DFT results

## AmAu4 [I4/mmm]
r2SCAN results
absolute value of the spin moment μS at the Am site (SOC included): 6.16 Bohr magnetons

## Rb3Tl2PaO6 [P-3m1]
HSE06 results
computed energy band gap: 0.00 eV